The recoil ejection of Mo from the surface of N-modified Mo(100) (1.3 N nm⁻² added to the bare surface) (kick along the outward normal to the Mo atom, which has 9 Mo-Mo and 1 Mo-N bonds to the surface and lies 0.60 Å below the highest atom, 0.79 nm² cell at 0 K) was studied in r2SCAN molecular dynamics (remark: this method missed its lab check on differences between elements' cohesive energies; r2SCAN probably overstates the slab's magnetism), where its threshold recoil energy Eth equals 6.62 eV and its recoil threshold energy normalised by the frozen-atom removal energy equals 1.02.
The reaction PH3(g) → PH2* + H* (dissociative adsorption; PH2 goes to the Al rest atom and H to the Al adatom) at an adatom and the nearest rest atom (bare Al and bare Al) on AlN(0001)-2x2 (clean, with Al adatoms) (1.00 nm² cell) was studied in RPBE//r2SCAN+rVV10 (remark: r2SCAN+rVV10 missed its lab check on barriers; a lower path may exist; one fragment hasn't reached its own site; other bonds change too), where its reverse activation energy equals 1.34 eV.
Within a mean-field microkinetic model on optB88-vdW//rev-vdW-DF2 (worse than guessing on published processes), a thermal MoBr₄/Si₂Cl₆/H₂ ALD process for MoSi₂ on the Si-terminated (10-11) face of hexagonal MoSi₂ (doses: 10 Pa for 2 s then 100 Pa for 10 s then 100 Pa for 10 s, with 5 s purges) (remark: this model missed its lab check; growth from the precursor alone may be false; some by-products' volatility is assumed; saturation is unsure, as dense layers rebuild the surface; no growth of MoSi2, with solid MoBr2 favoured; that may be false, as this functional puts deposition too far uphill) is found to have a net growth per cycle (GPC) of Mo at 100 °C of 0.00 atoms/nm², a net growth per cycle (GPC) of Si at 100 °C of 0.00 atoms/nm², a net growth per cycle (GPC) of Mo at 200 °C of 0.052 atoms/nm² and a net growth per cycle (GPC) of Si at 200 °C of 0.00 atoms/nm².
Bi-doped 4H-SiC (P6₃mc, 0.781% of Si sites substituted, 3.8×10²⁰ cm⁻³) (periodic array of neutral dopants, site beside 4 C (quasi-cubic), at the undoped r2SCAN lattice, site symmetry 3m, no spin-orbit coupling) was studied in TASK on r2SCAN geometries (remark: not checked against measurements; another form is close in energy, and other methods may prefer it), where its magnetic moment per impurity atom equals 0.82 μ_B, its magnetisation projected onto the Bi atom equals 0.13 μ_B and its magnetic moment on the neighbours of Bi equals 0.31 μ_B.
Within HSE06 ΔSCF on r2SCAN+rVV10 geometries, an O atom (in C5CrO5; bonded to C) of the adsorbed product of the step Cr(CO)6 → Cr(CO)5* + CO on α-cristobalite SiO2(101) with 4.9 single silanols per nm² (coverage 0.61 per nm²) (remark: its lab check passed, but had no case like this; the product may have lower forms) is found to have an O 1s binding energy (referenced to the vacuum level of the adsorbate-free surface, calibrated to one measured line) of 538.23 eV and an O 1s binding energy shift relative to the substrate peak of 0.28 eV.
Within G0W0@ωB97X-D3(BJ)//ωB97X-D3(BJ), gaseous Al(NEt2)3 (name: tris(diethylamido)aluminium) (remark: not checked against measurements) is found to have an ionization energy of occupied level 8, counted from the highest, degenerate levels grouped of 13.3 eV, an ionization energy of occupied level 9, counted from the highest, degenerate levels grouped of 13.5 eV, an ionization energy of occupied level 10, counted from the highest, degenerate levels grouped of 14.1 eV, an ionization energy of occupied level 11, counted from the highest, degenerate levels grouped of 14.4 eV, an ionization energy of occupied level 12, counted from the highest, degenerate levels grouped of 15.1 eV and an ionization energy of occupied level 13, counted from the highest, degenerate levels grouped of 15.5 eV.
A neutral Ga atom on Si's site in H/Si(001)-(2×1) surface subjected to −3.0% in-plane biaxial strain (2.22 nm² cell) was studied in r2SCAN+rVV10, where its Hirshfeld charge of the Ga atom (in the sixth atomic layer) equals -0.01 e, its Hirshfeld charge of the Ga atom (in the ninth atomic layer) equals -0.01 e and its Hirshfeld charge of the Ga atom (in the top atomic layer, without that site's H) equals 0.14 e.
An O atom (neighbours Ga at 1.80 Å (which has 5 O), In at 2.13 Å (5 O), In at 2.25 Å (4 O); 3.41 Å from the defect) at an O vacancy with one H 3.9 Å away (charge -1; as H on metal; the missing O was bonded to 2 Ga and 1 Zn; the metals nearest to the vacant site are Ga at 1.3 Å, Ga at 2.1 Å, In at 2.1 Å, Ga at 3.3 Å and Ga at 3.4 Å) in amorphous oxide with a metal composition of In:Ga:Zn = 1:2:1 was studied in HSE06 ΔSCF on r2SCAN geometries (remark: not checked against measurements; a learned potential made the glass; metals trap two of the electrons, and in HSE06 such forms are almost never as stable as charge +1; without the cell's charged background, about 0.2 eV higher per unit of positive charge), where its O 1s core-level binding energy shift relative to the O average in the defect-free film equals -1.03 eV.
Within HISS, a substitutional Se on the site of a threefold N with two Al and one Ga neighbours, near the SiO₂/polar Al₀.₂₅Ga₀.₇₅N interface (1.0 Å into the Al0.25Ga0.75N from interface 2, the N face, (000-1), of Al0.25Ga0.75N against SiO2) (remark: one site in one model; a metastable level in HSE06; the same calculation in HSE06 missed its lab check) is found to have an Et − Ev (+1/0), Al₀.₂₅Ga₀.₇₅N of 0.59 eV.
The band of the symmetric Hf-O stretch of O bonded to C and Hf (mixed with the motion of the slab's own bonds; one mode per cell) at the reacting site after the step O-H* + Hf(OMe)4 → O-Hf(OMe)3* + MeOH on hydroxyl-covered (0001) face of alpha-Al₂O₃ with 15.3 bridged OH groups/nm² (1.4 nm² cell) was studied in GGA-PBEsol (remark: not checked against measurements; the product may have lower forms; less sure, as it couples to atoms that were held), where its infrared intensity I⊥ (per cell, field perpendicular to the surface plane) equals 0.5 km/mol.
Randomly placed S atoms on Ir sites in Ir in Fm-3m (2.9 per 100 lattice sites) was studied in GGA-PBEsol (remark: not fully relaxed), where its DOS at EF equals 0.89 states/(eV atom).
the aqueous half-reaction [Cu(C7H6N2)(H2O)5]²⁺ + e⁻ ⇌ [Cu(C7H6N2)(H2O)2]⁺ + 3 H2O (ligand, in any protonation state: benzimidazole) was studied in ωB97M-V/SMD//B3LYP-D4 with 12 explicit outer waters (remark: the method's mean absolute error on like measurements is 0.19 V), where its standard-state reduction potential referenced to SHE equals 0.16 V.